{"compound": "tetragonal (P42/nmc) HfO2", "system": "clamped to the polar phase's (001) plane at 0% biaxial strain, in its own lowest orientation", "method": "r2SCAN", "remark": "the same calculation in r2SCAN+rVV10 missed its lab check", "energy above the polar Pca2_1 film [meV per formula unit]": 85.9}
{"compound": "polar orthorhombic (Pca21) Hf0.5Zr0.5O2 with Ce on 6.25% of the cation sites", "system": "clamped to the polar phase's (111) plane at -1% biaxial strain, in its own lowest orientation, one quasi-random Hf15Zr15Ce2O64 cell", "method": "HSE06 on r²SCAN+rVV10 geometries", "remark": "not checked against measurements", "energy above the polar Pca2_1 film [meV per formula unit]": 0.0}